crystal, case, theory, remark, "diffuseness 1 - p of electron scattering (share of drift momentum lost, 0 if specular)", added resistivity times thickness per surface of a thick film [μΩ cm nm], diffuse-scattering cross-section per defect [Å²], "rise in resistivity times thickness over the clean surface's, scaled to one defect per nm² [μΩ cm nm]"
fcc Ir(111) with one adsorbed H atom per cell, 102 Å² surface cell, LAK + Boltzmann transport, the same calculation in r2SCAN missed its lab check, 0.595, 3.52, 12.0, 0.71